Formula  Space group  Theory  Remark  Result
SrCa3Sn2  Pmc21  r2SCAN meta-GGA  -  highest thickness-shear piezoelectric coupling K² 0.5 %; maximum e<sub>31</sub>,f 0.22 C m⁻²; energy-harvesting figure of merit FOM_max 0.21 GPa
L11 PtCu  R-3m  r2SCAN meta-GGA  -  average on-site force constant of Pt 208 N/m; average on-site force constant of Cu 100 N/m
tetragonal CrNbF<sub>6</sub>  I4/mmm  r2SCAN+U  has imaginary modes  largest imaginary phonon frequency -49 cm-1; ω<sub>max</sub> 673 cm-1; highest longitudinal-optic mode frequency at the Brillouin zone centre 673 cm-1
tetragonal SmRuSi  P4/nmm  r2SCAN meta-GGA  -  1D u<sub>rms</sub>(Sm) at 0 K 0.036 angstrom; 1D u<sub>rms</sub>(Ru) at 0 K 0.035 angstrom; 1D u<sub>rms</sub>(Si) at 0 K 0.048 angstrom